NbSbO4 (Cm)
functional: r2SCAN shifted to the HSE06 gap
index of refraction along c at a wavelength of 589 nm: 2.13
real part of the refractive index for E ∥ b at 589 nm: 2.16
n(589 nm) for E ⊥ bc: 2.25
lab value: NbSbO4 (stibiocolumbite, Pna21): refractive index 2.4588 (at 589 nm, greatest principal value, natural mineral, may contain Ta), refractive index 2.46 (at 589 nm, greatest principal value)

Rb2PaPuSe4 (P2/m)
functional: r2SCAN+rVV10
minimum protactinium–selenium bond distance d_min: 2.90 Å
minimum plutonium–selenium bond distance d_min: 2.98 Å
minimum rubidium–selenium bond distance d_min: 3.39 Å

FeNi (P63/mmc)
functional: r2SCAN
reflectivity (450 nm): 58 %
reflectivity (550 nm): 58 %
reflectivity (633 nm): 60 %
reflectivity (650 nm): 62 %

Tl3InO6 (R-3)
functional: r2SCAN
indium 5p occupation number per atom: 0.7
barycentre of the filled part of the In 5p band referenced to the valence band edge Ev: -2.71 eV
oxygen 2p occupation number per atom: 4.9
barycentre of the filled part of the O 2p band referenced to the valence band edge Ev: -1.82 eV

C7H6ClN5Zn (Cc)
functional: r2SCAN+rVV10 shifted to the HSE06 gap
refractive index (589 nm, 42° from c): 1.65
refractive index at 589 nm in a direction 31° from the a axis: 1.81
real part of the refractive index for E ∥ b at 589 nm: 1.83

Ir2Ga (C2/m)
functional: r2SCAN
imaginary part of the interband dielectric function at 3 eV: 18
imaginary part of the interband dielectric function at 5 eV: 9.8

Hf2Ti4In2N (I4/mmm)
functional: r2SCAN
average QTAIM atomic volume of Hf: 18.6 Å³
average QTAIM atomic volume of Ti: 13.1 Å³
average QTAIM atomic volume of In: 27.4 Å³
average QTAIM atomic volume of N: 12.3 Å³

Ba3ScB9O18 (P63/m)
functional: r2SCAN
bulk elastic modulus: 62 GPa